Computed values

compound, symmetry, functional, result
novgorodovaite (Ca2(C2O4)Cl2·2H2O), -, DFT-r2SCAN, net magnetic moment μ 0.00 μB per atom
Cd3BeSe4, "P-43m, cubic", DFT-HSE06, computed band gap 2.07 eV
Sn2As2Te5(0001) surface, "P-3m1, trigonal", r²SCAN+rVV10, IP 4.95 eV
Cu3Pb, "Pmmn, orthorhombic", DFT-r2SCAN, D_calc 10.61 g/cm3; ΔE vs. competing phases 181 meV/atom; crystal binding energy relative to isolated atoms 3.44 eV/atom; D(E_F) 0.27 per eV per atom